{"formula": "β-silicon nitride", "sg": "#176", "case": "vanadium-on-silicon substitution, defect conc. 1E20/cm3, q = -1, 2 unpaired e⁻, directional avg., excl. free-carrier scattering", "xc": "PBEsol (partly with r2SCAN force constants) + T-matrix and Boltzmann transport", "remark": "the same calculation in r2SCAN missed its lab check on dopants that give free carriers; the defect's scattering is probably a little low; leaves out scattering by the defect's spin or reorientation; this method makes the pure crystal's conductivity far too high", "thermal resistivity increment ΔW (300 K) [m K/kW]": 8.6}